Simulation summary

Calculations on tetragonal F₂KLi (P4/nmm, tetragonal) with DFT-r2SCAN yield a calculated band-gap energy of 7.6 eV.
Calculations on hexagonal LiScTl (P6₃/mmc, hexagonal) with DFT-r2SCAN yield a modulus of rigidity (G) of 44 GPa and a modulus of elasticity in tension of 104 GPa.
Calculations on KTi2F7 (P2/m) with r²SCAN+U yield a cell volume per atom of 13 A^3/atom.
Calculations on cavoite (CaO₇V₃) with r²SCAN+U yield a largest atomic magnetic moment of 0.71 μB, a magnetisation μ0M of 0.00 T and an energy gain of the FM state over the most stable alternative spin configuration of -1 meV per magnetic atom.
Calculations on hexagonal Be₃MgTa₂ (P6₃/mmc, hexagonal) with DFT-r2SCAN yield a cell volume per atom of 13 A^3/atom.
With PBEsol+DMFT at 600 K, we obtain for Ba2TiTaO6 (Fm-3m) (double counting: following, kelvin: 600) a percentage of magnetic-ion-derived states at the poorer edge of the DMFT gap Eg, reported as 0 if Eg is zero or set by a wide band of 0.0 %.
With DFT-r2SCAN, we obtain for orthorhombic Cr₃Ge₃HfTi₂ (Amm2, orthorhombic) a formation energy per atom of -0.4 eV per atom.
With DFT-r2SCAN, we obtain for Li2IrSb (F-43m) a formation energy per atom of -0.5 eV per atom.
Calculations on SrZn2N2 (P-3m1) with r²SCAN+rVV10 yield a formation energy per atom of -0.5 eV per atom.
With DFT-r2SCAN, we obtain for monoclinic LiBeF₃ (lithium trifluoroberyllate) (C2, monoclinic) a net magnetic moment μ of 0.0 μB/atom.
Calculations on rhombohedral F₆FeIn (R-3, rhombohedral) with r²SCAN+U yield a net magnetic moment μ of 0.0 μB/atom.
With r²SCANh, we obtain for tetragonal BaHf₂O₇Sr₂ (I4/mmm, tetragonal) a formation energy per atom of -3.5 eV per atom.
Calculations on GdWNiB6 (Imm2) with DFT-r2SCAN yield a largest atomic magnetic moment of 6.99 μB, a magnetisation μ0M of 0.00 T, an abs(P(EF)) of 0.0 % and an energy gain of the FM state over the most stable alternative spin configuration of -9 meV per magnetic atom.
With DFT-HSE06, we obtain for cubic caesium antimonide a calculated band-gap energy of 1.3 eV. In the lab, it shows a band gap of 1.6 eV (DO3).
Calculations on CaPt(CN)2 (Cmcm) with DFT-PBE yield a calculated smallest valence-to-conduction band separation at the same k-point of 0.30 eV.
With DFT-r2SCAN, we obtain for tetragonal Br₄Li₃Rb (I-42m, tetragonal) a mass per unit volume of 3.12 g/cm^3, an energy above the convex hull of competing phases of 51 meV per atom and an atomization energy per atom of 3.11 eV per atom.